{"formula": "Au_6 on Si(111):CH3, one CH3 per outermost Si atom", "case": "putative global minimum, unreacted with the surface", "xc": "DFT-PBEsol", "remark": "the same calculation in r2SCAN+rVV10 missed its lab check; may include a change of the surface itself", "Eb = [n E_adatom/slab − E_cluster/slab − (n − 1) E_slab]/n [eV]": 1.83}
{"formula": "cluster of 5 Ta atoms on the clean Ti termination of TiN(111)", "case": "putative global minimum, unreacted with the surface", "xc": "r2SCAN+rVV10", "remark": "this method missed its lab check; the program warned about an electronic state; the slab's magnetism may be an artefact", "Eb = [n E_adatom/slab − E_cluster/slab − (n − 1) E_slab]/n [eV]": 0.93, "detachment energy of one atom to an isolated adatom [eV]": 1.10}
{"formula": "cluster of 3 Rh atoms on α-cristobalite SiO2(101) with 4.9 surface F per nm²", "case": "putative global minimum, unreacted with the surface", "xc": "r2SCAN+rVV10", "remark": "this method missed its lab check; an atom lies within the surface; rests on an intact structure that is metastable against reacting with the surface; the flat form isn't level", "Eb = [n E_adatom/slab − E_cluster/slab − (n − 1) E_slab]/n [eV]": 1.33, "detachment energy of one atom to an isolated adatom [eV]": 2.68}
{"formula": "4-atom Rh nucleus on a Ru(0001) substrate", "case": "putative global minimum, unreacted with the surface", "xc": "r2SCAN+rVV10", "remark": "this method missed its lab check; a larger cell may hold a lower, longer shape; the program warned about an electronic state", "Eb = [n E_adatom/slab − E_cluster/slab − (n − 1) E_slab]/n [eV]": 0.34, "detachment energy of one atom to an isolated adatom [eV]": 0.49, "E_form per atom (vs. bulk metal) [eV]": 0.54, "Eb/n relative to isolated gas-phase atoms (positive = bound) [eV]": 5.25, "dissociation energy into adsorbed 2-atom and 2-atom clusters [eV]": 0.78}
{"formula": "cluster of 4 Ta atoms on the clean W termination of WC(0001)", "case": "putative global minimum, unreacted with the surface", "xc": "r2SCAN+rVV10", "remark": "this method missed its lab check", "Eb = [n E_adatom/slab − E_cluster/slab − (n − 1) E_slab]/n [eV]": 0.66, "detachment energy of one atom to an isolated adatom [eV]": 1.00, "E_form per atom (vs. bulk metal) [eV]": 0.99, "Eb/n relative to isolated gas-phase atoms (positive = bound) [eV]": 7.31, "dissociation energy into adsorbed 2-atom and 2-atom clusters [eV]": 1.58}
{"formula": "Re_3 cluster on monolayer WSe2", "case": "putative global minimum, unreacted with the surface", "xc": "rev-vdW-DF2", "remark": "the same calculation in r2SCAN+rVV10 missed its lab check; rests on an intact structure that is metastable against reacting with the surface", "Eb = [n E_adatom/slab − E_cluster/slab − (n − 1) E_slab]/n [eV]": 2.74, "detachment energy of one atom to an isolated adatom [eV]": 4.12, "E_form per atom (vs. bulk metal) [eV]": 4.40, "Eb/n relative to isolated gas-phase atoms (positive = bound) [eV]": 3.68}
{"formula": "5-atom Bi cluster on a single sheet of h-BN", "case": "putative global minimum, unreacted with the surface", "xc": "rev-vdW-DF2", "remark": "the same calculation in r2SCAN+rVV10 missed its lab check", "Eb = [n E_adatom/slab − E_cluster/slab − (n − 1) E_slab]/n [eV]": 2.03, "detachment energy of one atom to an isolated adatom [eV]": 1.46, "Eb/n relative to isolated gas-phase atoms (positive = bound) [eV]": 2.22, "dissociation energy into adsorbed 3-atom and 2-atom clusters [eV]": 2.14}
{"formula": "a 5-atom Al cluster on bare GaN(10-10)", "case": "lowest form found, unreacted with the surface", "xc": "rev-vdW-DF2", "remark": "the same calculation in r2SCAN+rVV10 missed its lab check", "Eb = [n E_adatom/slab − E_cluster/slab − (n − 1) E_slab]/n [eV]": 0.62, "E_form per atom (vs. bulk metal) [eV]": -0.17, "Eb/n relative to isolated gas-phase atoms (positive = bound) [eV]": 3.52, "dissociation energy into adsorbed 3-atom and 2-atom clusters [eV]": 1.36}
{"formula": "2-atom Al cluster on hydroxylated α-Al2O3(0001), with 15.3 bridging OH per nm²", "case": "putative global minimum, unreacted with the surface", "xc": "HSE06+D3(BJ)//r2SCAN+rVV10", "remark": "the same calculation in r2SCAN+rVV10 missed its lab check", "Eb = [n E_adatom/slab − E_cluster/slab − (n − 1) E_slab]/n [eV]": 0.21, "detachment energy of one atom to an isolated adatom [eV]": 0.41, "Eb/n relative to isolated gas-phase atoms (positive = bound) [eV]": 1.64}